DFT results

RhIr2Fe (I-4m2, #119); LDA (VWN); net magnetic moment 0.67 μB per atom
Ga2Co3Ge (Cmmm, #65), +2.4% shear deformation between [100] and [001]; DFT-r2SCAN; net magnetic moment 0.32 μB per atom
NiC2N2S2 (P-1, #2); r2SCAN+rVV10; net magnetic moment 0.00 μB per atom
Cs2RuBr6 (Fm-3m); OFR2; net magnetic moment 0.22 μB per atom